When the (101) surface of HfO2 [P42/nmc] (5.8 Å film) is calculated with HSE06 hybrid DFT, the mean distance to the nearest neighbour is 2.088 Å, the distance between the film's outermost nuclei is 4.472 Å and the shortest distance between two atoms is 2.060 Å.
We ran GGA-PBEsol on a film, in (110) orientation, of SrTcO3 (strontium technetium oxide) (film thickness ~10 Å, plane indexed on the ordered lattice, S replacing the outermost O atoms) and found that its mean distance to the nearest neighbour is 2.014 Å, its height between the outermost atoms is 10.04 Å and its distance from a replaced site to the nearest atom of the rest of the film is 2.198 Å.
We ran HSE06+D3 on a sheet of WMoS3Se [Pmc21] (1 layer) and found that its mean distance to the nearest neighbour is 2.404 Å, its height between the outermost atoms is 3.257 Å, its lattice constant a is 3.175 Å and its lattice constant b is 5.493 Å.
When a (001) film of NbRh (about 11 Å thick, with Zr for the outermost Nb) is calculated with GGA-PBEsol, the mean distance to the nearest neighbour is 2.680 Å, the height between the outermost atoms is 9.299 Å and the distance from a replaced site to the nearest atom of the rest of the film is 2.710 Å.
We ran r2SCAN meta-GGA on the (11-20) surface plane of VHf2TaC4 (vanadium hafnium tantalum carbide) [#166] (t_film = 7.9 Å) and found that its mean distance to the nearest neighbour is 2.107 Å, its distance between the film's outermost nuclei is 6.379 Å and its shortest distance between two atoms is 1.932 Å.
When the (001) surface plane of TiGa intermetallic [#141] (t_film = 19.2 Å) is calculated with r2SCAN meta-GGA, the mean distance to the nearest neighbour is 2.579 Å, the distance between the film's outermost nuclei is 16.70 Å and the shortest distance between two atoms is 2.480 Å.
We ran r2SCAN meta-GGA on the (110) surface of Pd2AgSb [Fm-3m] (4.6 Å film) and found that its mean distance to the nearest neighbour is 2.695 Å, its distance between the film's outermost nuclei is 2.898 Å and its shortest distance between two atoms is 2.669 Å.
We ran GGA-PBEsol on the (11-20) surface plane of Mn2FeCo intermetallic [#160] (t_film = 7.3 Å) (remark: doubtful) and found that its mean distance to the nearest neighbour is 2.343 Å, its distance between the film's outermost nuclei is 6.579 Å and its shortest distance between two atoms is 2.295 Å.
We ran HSE06 hybrid DFT on PbSnSTe (010) [#11] (t_film = 10.8 Å) and found that its mean distance to the nearest neighbour is 2.738 Å, its distance between the film's outermost nuclei is 8.923 Å and its shortest distance between two atoms is 2.447 Å.
When fluorite-type PtSn2 (110) [#225] (t_film = 11.4 Å) is calculated with r2SCAN meta-GGA, the mean distance to the nearest neighbour is 2.738 Å, the distance between the film's outermost nuclei is 9.320 Å and the shortest distance between two atoms is 2.640 Å.
When the (010) surface plane of Ba2SiO4 (dibarium silicate) [#11] (t_film = 14.2 Å) is calculated with HSE06 hybrid DFT, the mean distance to the nearest neighbour is 1.914 Å, the distance between the film's outermost nuclei is 13.62 Å and the shortest distance between two atoms is 1.616 Å.
We ran r2SCAN meta-GGA on the (10-11) surface plane of Sr4Te3 (strontium telluride) [#166] (t_film = 11.9 Å) and found that its mean distance to the nearest neighbour is 3.249 Å, its distance between the film's outermost nuclei is 10.98 Å and its shortest distance between two atoms is 3.114 Å.
We ran r2SCAN meta-GGA on the (010) surface of Ba2PtAuAl4 [Amm2] (4.3 Å film) and found that its mean distance to the nearest neighbour is 2.622 Å, its distance between the film's outermost nuclei is 5.837 Å and its shortest distance between two atoms is 2.454 Å.
We ran HSE06 hybrid DFT on the (010) surface plane of InAlS2 (indium aluminum sulfide) [#46] (t_film = 18.0 Å) and found that its mean distance to the nearest neighbour is 2.359 Å, its distance between the film's outermost nuclei is 16.76 Å and its shortest distance between two atoms is 2.148 Å.
When the (10-11) surface of Ag7In6 [R-3m] (4.8 Å film) is calculated with r2SCAN meta-GGA, the mean distance to the nearest neighbour is 2.858 Å, the distance between the film's outermost nuclei is 4.485 Å and the shortest distance between two atoms is 2.841 Å.
When the (100) surface of WPtNi2 [I-4m2] (3.6 Å film) is calculated with r2SCAN meta-GGA, the mean distance to the nearest neighbour is 2.444 Å, the distance between the film's outermost nuclei is 2.221 Å and the shortest distance between two atoms is 2.390 Å.
When the (001) surface of CrPd5Au6 [Immm] (6.0 Å film) is calculated with r2SCAN meta-GGA (remark: not the ground state), the mean distance to the nearest neighbour is 2.799 Å, the distance between the film's outermost nuclei is 4.011 Å and the shortest distance between two atoms is 2.779 Å.
When the (11-20) surface plane of Co2Pt2Ni3 intermetallic [#166] (t_film = 3.9 Å) is calculated with r2SCAN meta-GGA, the mean distance to the nearest neighbour is 2.408 Å, the distance between the film's outermost nuclei is 2.740 Å and the shortest distance between two atoms is 2.239 Å.
We ran r2SCAN meta-GGA on the (110) surface plane of YScInAl intermetallic [#216] (t_film = 10.0 Å) and found that its mean distance to the nearest neighbour is 3.045 Å, its distance between the film's outermost nuclei is 8.010 Å and its shortest distance between two atoms is 3.013 Å.
When the (110) surface plane of InAl2As3 (indium aluminum arsenide) [#36] (t_film = 12.3 Å) is calculated with HSE06 hybrid DFT, the mean distance to the nearest neighbour is 2.468 Å, the distance between the film's outermost nuclei is 10.62 Å and the shortest distance between two atoms is 2.405 Å.
We ran r2SCAN meta-GGA on Ga3AlN2P2 (11-20) [#160] (t_film = 5.3 Å) and found that its mean distance to the nearest neighbour is 1.988 Å, its distance between the film's outermost nuclei is 4.335 Å and its shortest distance between two atoms is 1.797 Å.
When the (100) surface of Ni5In [Cmmm] (5.5 Å film) is calculated with GGA-PBEsol, the mean distance to the nearest neighbour is 2.437 Å, the distance between the film's outermost nuclei is 4.167 Å and the shortest distance between two atoms is 2.340 Å.
When the (100) surface of V3Si2 [P4/mbm] (9.5 Å film) is calculated with r2SCAN meta-GGA, the mean distance to the nearest neighbour is 2.413 Å, the distance between the film's outermost nuclei is 8.239 Å and the shortest distance between two atoms is 2.345 Å.
We ran GGA-PBEsol on the (110) surface of ScIrCoGa [F-43m] (6.4 Å film) and found that its mean distance to the nearest neighbour is 2.521 Å, its distance between the film's outermost nuclei is 4.605 Å and its shortest distance between two atoms is 2.376 Å.
We ran r2SCAN meta-GGA on the (10-10) surface plane of Fe2Co3Ga intermetallic [#164] (t_film = 10.3 Å) and found that its mean distance to the nearest neighbour is 2.407 Å, its distance between the film's outermost nuclei is 9.241 Å and its shortest distance between two atoms is 2.332 Å.
We ran r2SCAN meta-GGA on the (010) surface plane of HfPd6Zn5 intermetallic [#65] (t_film = 12.0 Å) and found that its mean distance to the nearest neighbour is 2.646 Å, its distance between the film's outermost nuclei is 10.39 Å and its shortest distance between two atoms is 2.616 Å.
We ran r2SCAN meta-GGA on the (110) surface of LaZnAl [C2/m] (7.9 Å film) and found that its mean distance to the nearest neighbour is 2.714 Å, its distance between the film's outermost nuclei is 6.447 Å and its shortest distance between two atoms is 2.490 Å.
When a film, in (10-11) orientation, of Ta5Nb2Ni6 intermetallic (film thickness ~8 Å, plane indexed on the ordered lattice, Ti replacing the outermost Nb atoms) is calculated with GGA-PBEsol, the mean distance to the nearest neighbour is 2.504 Å, the height between the outermost atoms is 7.524 Å and the distance from a replaced site to the nearest atom of the rest of the film is 2.767 Å.
When the (110) surface of NaO3 [Imm2] (13.4 Å film) is calculated with r2SCAN meta-GGA, the mean distance to the nearest neighbour is 1.587 Å, the distance between the film's outermost nuclei is 11.54 Å and the shortest distance between two atoms is 1.333 Å.
We ran GGA-PBEsol on the (110) surface plane of BaIn3Bi2 intermetallic [#12] (t_film = 5.3 Å) and found that its mean distance to the nearest neighbour is 3.056 Å, its distance between the film's outermost nuclei is 5.177 Å and its shortest distance between two atoms is 2.880 Å.
We ran r2SCAN meta-GGA on the (100) surface plane of LaPd5Al2 intermetallic [#139] (t_film = 8.3 Å) and found that its mean distance to the nearest neighbour is 2.603 Å, its distance between the film's outermost nuclei is 6.602 Å and its shortest distance between two atoms is 2.470 Å.
When InSbTe2 (10-10) [#166] (t_film = 7.7 Å) is calculated with GGA-PBEsol, the mean distance to the nearest neighbour is 2.945 Å, the distance between the film's outermost nuclei is 6.693 Å and the shortest distance between two atoms is 2.807 Å.